First-principles data

Compound  Case  Method  Remark  log10 of the upper limit to the high-pressure-limit rate constant (s⁻¹) at 200 °C  log10 of the upper limit to the high-pressure-limit rate constant (s⁻¹) at 300 °C  log10 of the upper limit to the high-pressure-limit rate constant (s⁻¹) at 400 °C
gas-phase reaction YCl2(OSiMe3) → YCl2 + OSiMe3  -  a collision-limit estimate on ωB97M(2)//PBE0-D3(BJ)  not checked against measurements  -43.5  -32.6  -25.0
gas-phase reaction InMe2(CH2SiMe3) → InMe2 + CH2SiMe3  -  a collision-limit estimate on ωB97M-V//PBE0-D3(BJ)  not checked against measurements  -10.6  -5.3  -1.5
gas-phase reaction Hf(NCO)(OMe)3 → Hf(OMe)3 + NCO  -  a collision-limit estimate on ωB97M-V//PBE0-D3(BJ)  not checked against measurements  -37.5  -27.3  -20.2
gas-phase reaction TaMe4 → TaMe3 + Me  -  a collision-limit estimate on PBE0-D3(BJ)  not checked against measurements; a ground state's spin is unsure  -15.1  -9.3  -5.2
gas-phase reaction SiCl(OMe)3 → Si(OMe)3 + Cl  -  a collision-limit estimate on PBE0-D3(BJ)  not checked against measurements  -36.8  -27.4  -20.7
gas-phase reaction CBr3 → CBr2 + Br  -  a collision-limit estimate on r²SCAN-D4//PBE0-D3(BJ)  not checked against measurements; the program warned about an electronic state  -10.0  -5.5  -2.3
gas-phase reaction GaH2(OMe) → GaH(OMe) + H  -  a collision-limit estimate on ωB97M-V//PBE0-D3(BJ)  not checked against measurements  -19.9  -13.5  -9.0
the gas-phase reaction AlMe2(OtBu) → AlMe(OtBu) + Me  -  a collision-limit estimate on CCSD(T)//PBE0-D3(BJ)  not checked against measurements  -19.8  -13.2  -8.5
the gas-phase reaction LiF → Li + F  -  a collision-limit estimate on PBE0-D3(BJ)  not checked against measurements  -44.8  -34.3  -26.9
gas-phase reaction V(tBu)4 → V(tBu)3 + tBu  -  a collision-limit estimate on ωB97M(2)//PBE0-D3(BJ)  not checked against measurements  4.1  7.0  9.1
the gas-phase reaction [SrMe2]2 → 2 SrMe2  -  a collision-limit estimate on PBE0-D3(BJ)  not checked against measurements  -5.3  -1.2  1.7
gas-phase reaction SbMe2(NMe2) → SbMe2 + NMe2  -  a collision-limit estimate on ωB97M(2)//PBE0-D3(BJ)  not checked against measurements  -6.1  -1.7  1.3
the gas-phase reaction V(NtBu)(OH)3 → V(NtBu)(OH)2 + OH  -  a collision-limit estimate on ωB97M-V//PBE0-D3(BJ)  not checked against measurements; unsure, as CCSD(T) disagrees  -21.8  -14.6  -9.6
gas-phase reaction Zr(NMe2)3(Me-amd) → Zr(NMe2)3 + Me-amd  Me-amd: N,N'-dimethylacetamidinato  a collision-limit estimate on PBE0-D3(BJ)  not checked against measurements  -27.3  -19.1  -13.3
gas-phase reaction W(CO)5(PH3) → W(CO)5 + PH3  -  a collision-limit estimate on CCSD(T)//PBE0-D3(BJ)  not checked against measurements  0.1  3.3  5.5
gas-phase reaction Ga(iPr-fmd)3 → Ga(iPr-fmd)2 + iPr-fmd  iPr-fmd: N,N'-diisopropylformamidinato  a collision-limit estimate on r²SCAN-D4//PBE0-D3(BJ)  not checked against measurements  -14.5  -8.0  -3.5
gas-phase reaction Al(nPr)3 → Al(nPr)2 + nPr  -  a collision-limit estimate on ωB97M-V//PBE0-D3(BJ)  not checked against measurements  -16.3  -9.7  -5.1
gas-phase reaction Co(CO)2(NO)(N2) → Co(CO)(NO)(N2) + CO  -  a collision-limit estimate on PBE0-D3(BJ)  not checked against measurements; the functionals disagree widely  3.5  6.1  7.9
the gas-phase reaction AlF3(SMe2) → AlF3 + Me2S  -  a collision-limit estimate on ωB97M-V//PBE0-D3(BJ)  not checked against measurements  3.9  6.3  7.9
gas-phase reaction Mo(MeCp)(CO)2(NO) → Mo(MeCp)(CO)(NO) + CO  -  a collision-limit estimate on CCSD(T)//PBE0-D3(BJ)  not checked against measurements  -4.4  -0.5  2.2
gas-phase reaction PtCl3 → PtCl2 + Cl  -  a collision-limit estimate on ωB97M(2)//PBE0-D3(BJ)  not checked against measurements; spin-orbit coupling is treated only roughly  -5.1  -1.6  0.9
gas-phase reaction [Mg(OtBu)2]2 → 2 Mg(OtBu)2  -  a collision-limit estimate on r²SCAN-D4//PBE0-D3(BJ)  not checked against measurements  -13.7  -7.8  -3.7
gas-phase reaction Fe(CO)4(CNMe) → Fe(CO)3(CNMe) + CO  CNMe: methyl isocyanide  a collision-limit estimate on PBE0-D3(BJ)  not checked against measurements; a ground state's spin is unsure  2.8  5.9  8.0
the gas-phase reaction TaCl4I → TaCl4 + I  -  a collision-limit estimate on PBE0-D3(BJ)  not checked against measurements  -6.0  -2.1  0.7
gas-phase reaction Fe(CO)4(PMe3) → Fe(CO)4 + PMe3  -  a collision-limit estimate on CCSD(T)//PBE0-D3(BJ)  not checked against measurements; a ground state's spin is unsure; the program warned about an electronic state; a large T1 diagnostic  -6.0  -1.3  1.9
gas-phase reaction HfEt3 → HfEt2 + Et  -  a collision-limit estimate on CCSD(T)//PBE0-D3(BJ)  not checked against measurements  -9.9  -4.8  -1.2
the gas-phase reaction InFCl2 → InFCl + Cl  -  a collision-limit estimate on ωB97M-V//PBE0-D3(BJ)  not checked against measurements  -22.6  -15.7  -10.8
the gas-phase reaction [InH2(SMe)]2 → 2 InH2(SMe)  -  a collision-limit estimate on CCSD(T)//PBE0-D3(BJ)  not checked against measurements  1.6  4.7  6.8
gas-phase reaction TeH(nPr) → TeH + nPr  -  a collision-limit estimate on r²SCAN-D4//PBE0-D3(BJ)  not checked against measurements; spin-orbit coupling is treated only roughly  -3.4  0.3  2.9
gas-phase reaction MoOCl4 → MoOCl3 + Cl  -  a collision-limit estimate on CCSD(T)//PBE0-D3(BJ)  not checked against measurements  -3.0  0.6  3.2
gas-phase reaction AlCl2(NH2) → AlCl(NH2) + Cl  -  a collision-limit estimate on CCSD(T)//PBE0-D3(BJ)  not checked against measurements  -37.2  -27.7  -21.1
gas-phase reaction Hf(NMe2)2(OiPr)2 → Hf(NMe2)(OiPr)2 + NMe2  -  a collision-limit estimate on PBE0-D3(BJ)  not checked against measurements  -20.5  -13.5  -8.6